First-principles data

With LDA+U, we obtain for rhombohedral Mg₃MnSe₂Te₂ (R3m, no. 160) (remark: not the ground state) a mean electron mass of 0.16 electron masses.
With GGA-PBEsol, we obtain for tetragonal Be₂SnGeP₄ (I-4, no. 82) a mean electron mass of 0.33 electron masses.
With r2SCAN+D3(BJ), we obtain for monoclinic Hf₂SnS₄Se₂ (Cm, no. 8) a mean electron mass of 0.50 electron masses.
With HISS, we obtain for hexagonal RbBrF₂ (P6₃/mmc, no. 194) a mean electron mass of 0.89 electron masses.
Calculations on Rb2PoI6 (I4/m) with GGA-PBEsol yield a mean electron mass of 0.49 electron masses.
Calculations on monoclinic LuScGe₂O₇ (C2, no. 5) with GGA-PBEsol yield a mean electron mass of 0.45 electron masses.
With r2SCAN+D3(BJ), we obtain for monoclinic Cs₂Li₂Cd₂Se₃S (C2, no. 5) a mean electron mass of 0.24 electron masses.
With SCAN, we obtain for rhombohedral ScAlO₃ (R-3, no. 148) a mean electron mass of 2.60 electron masses.
Calculations on Sc3SbSe2Te4 (R3m) with HSE06+D3(BJ) yield a mean electron mass of 0.57 electron masses.
Calculations on trigonal RbCdTlCl₆ (P312, no. 149) with r2SCAN+SOC yield a mean electron mass of 1.05 electron masses.
Calculations on tetragonal Rb₂KTeH (P4/mmm, no. 123) with GGA-PBEsol yield a mean electron mass of 0.44 electron masses.
Calculations on monoclinic Cs₂KInBrCl₃ (Pm, no. 6) with HLE16 yield a mean electron mass of 1.04 electron masses.
Calculations on monoclinic AgGa₂S₃I (Cm, no. 8) with r²SCAN yield a mean electron mass of 0.24 electron masses.
Calculations on monoclinic Mg₄AsPN₆ (Cm, no. 8) with GGA-PBEsol yield a mean electron mass of 0.33 electron masses.
Calculations on monoclinic VPb₂Cl₆ (C2/m, no. 12) with LDA+U (remark: doubtful) yield a mean electron mass of 0.91 electron masses.
Calculations on cubic Ba₂CdH₆ (Fm-3m, no. 225) with PBEsol+D3(BJ) yield a mean electron mass of 0.36 electron masses.